Calculated properties

Crystal; Space group; System; Functional; Remark; Result; lab value
Pt3CuAl2; P4/mmm; (110) surface, 8.0 Å film; HSE; -; electronic density of states near the Fermi level (within about 0.2 eV) 0.320 states/eV per atom; -
Ca2PtP(0 1 0) surface; Amm2; 8.6 Å thick layer; r²SCAN; -; electron work function 2.96 eV; -
In3GaP2Sb2; P3m1; Sn substituting for In (next to 3 P and 1 Sb), 16.7% Sn; LDA; doubtful; "total magnetization of the cell 0.059 μ_B; max. atomic spin moment ms 0.015 μ_B"; -
Rb2SiF6; Fm-3m; -; GGA-PBEsol; -; theoretical band gap 7.27 eV; -
ordered Sb2S1.5Se1.5; Pmc21; 2D sheet, thickness of 2 layers; rev-vdW-DF2; -; direction-averaged hole mass mh (harmonic mean) 0.800 m_0; -
ZnSnSb2; I-42d; substitutional lithium on the zinc site, on 1 of 8 sublattice sites; SCAN; -; theoretical electronic gap between occupied and empty levels 0.000 eV; -
Ca6MoO8; I4/mmm; substitutional indium on the calcium site, on 1 of 12 sublattice sites; r²SCAN; -; "electronic density of states near the Fermi level (within about 0.4 eV) 0.210 states/eV per atom; spin polarization ratio near the Fermi energy 77.62 %; total magnetization of the cell 4.51 μ_B; max. atomic spin moment ms 1.853 μ_B"; -
AlIn8As9; Cm; pair arrangement: intermediate; r²SCAN; -; binding energy Eb of the defect pair (negative for attraction) -0.053 eV; -
Sr2N2Cl; C2/c; -; PET-OMat-S (machine-learned potential); -; mean atomic volume 20.5 Å3/atom; -
SnPt23Al8; P4/mmm; -; r²SCAN; -; electronic density of states near the Fermi level (within about 0.4 eV) 0.420 states/eV per atom; -
Mg2NbRh4In; P4/mmm; substitutional aluminum on the indium site, on 1 of 4 sublattice sites; HSE; -; electronic density of states near the Fermi level (within about 0.4 eV) 0.216 states/eV per atom; -
Sr3Cu2Ga7; C2/m; Ni substituting for Cu, 1 in 6; r²SCAN; -; electronic density of states near the Fermi level (within about 0.4 eV) 0.383 states/eV per atom; -
SrAs; Immm; neutral arsenic vacancy, 32 atoms per supercell; LDA; doubtful; "total magnetization of the cell 0.438 μ_B; max. atomic spin moment ms 0.030 μ_B"; -
Ge4Si5C3; P3m1; neutral germanium on the carbon site (site 2 of 3), 36 atoms per supercell; LDA; -; electronic density of states near the Fermi level (within about 0.4 eV) 0.161 states/eV per atom; -
Zr5Ge3; P63/mcm; Sn substituting for Ge, 1 in 12; HSE; -; substitution energy E_sub 0.89 eV; -
La3AuS6(1 1 0) surface; P-1; 14.2 Å thick layer; r²SCAN; doubtful: the cells may differ in a second way, such as a distortion that only some of them made, so their differences needn't come from the stated change; electron affinity (EA) 4.71 eV; -
Y2FeCo3; P63/mmc; -; SevenNet-l3i5 (machine-learned potential); without LO-TO splitting; maximum zone-center phonon frequency (no LO-TO splitting) 222 cm-1; -
MnPbTeO6; P312; neutral oxygen vacancy, relative to the pure elements, supercell of 27 atoms; GGA-PBEsol; not the ground state; energy of formation 2.61 eV; -
SiO2; P6322; substitutional magnesium on the silicon site, Mg doping level: 25%; LDA; -; "total magnetization of the cell 2 μ_B; max. atomic spin moment ms 0.441 μ_B"; -
Pd4Cu3Sn2; C2/m; neutral tin vacancy, relative to the pure elements, supercell of 36 atoms; HSE; doubtful: it includes the strain energy of another functional's geometry; energy of formation 2.45 eV; -
CaIrO4; P21/c; Os substituting for Ir, 1 in 4; GGA-PBEsol; doubtful: the cells may be in different spin or electronic states, so their differences needn't come from the stated change; "spin polarization ratio near the Fermi energy 6.32 %; total magnetization of the cell 2.438 μ_B; max. atomic spin moment ms 0.440 μ_B"; -
tetragonal SrHfO3; I4/mcm; substitutional cadmium on the strontium site, on 1 of 8 sublattice sites; r2SCAN+D3(BJ); -; theoretical max. energy gap near EF 4.108 eV; undoped SrHfO3 (cubic perovskite, Pm-3m): band gap 6.1 eV
In5Ge; -; thin film exposing the (010) face, ≈8 Å thick, In → Sn substitution at the outermost In sites; HSE; -; electron work function 3.74 eV; -
beta-CoAl; -; substitutional hafnium on the aluminum site, Hf doping level: 12.5%; PBEsol+SOC; doubtful; total magnetization of the cell 1.067 μ_B; -
Zr3Ti4NiSi8; Pm; neutral nickel self-interstitial, relative to the pure elements, supercell of 32 atoms; HSE; doubtful: it includes the strain energy of another functional's geometry; energy of formation -0.60 eV; -
W5Mo7(1 0 0) surface; C2/m; 13.3 Å thick layer; HSE; -; theoretical band gap 0.00 eV; -
Mg2Y4MnCrB2; I4/mmm; -; SCAN+rVV10; -; "spin polarization ratio near the Fermi energy -29.37 %; max. atomic spin moment ms 3.489 μ_B"; -
Cd3ZnSSe3; Pm; neutral sulfur vacancy, 32 atoms per supercell; r²SCAN; -; "average outward displacement of the defect's nearest neighbors 0.044 Å; largest atomic shift in the host crystal 0.716 Å"; -
Mo3Al8; C2/m; Au substituting for Mo (11-fold site), 16.7% Au; GGA-PBEsol; -; electronic density of states near the Fermi level (within about 0.4 eV) 0.326 states/eV per atom; -
NaLiBe2P2(11-20) surface; P-3m1; 5.5 Å thick layer; GGA-PBEsol; -; E_surf 0.96 J/m²; -
SrLaIn; P63/mmc; -; PET-MAD-S 1.6 (machine-learned potential); -; "modulus of rigidity (Hill average) 24.89 GPa; E_Hill 60.23 GPa; elastic constant C11 74.61 GPa; elastic constant C12 27.48 GPa; elastic constant C13 14.65 GPa; elastic constant C33 55.50 GPa"; -
Pt2Ni(0 0 1) surface; I4/mmm; 22.0 Å thick layer; rVV10; -; electron work function 5.78 eV; -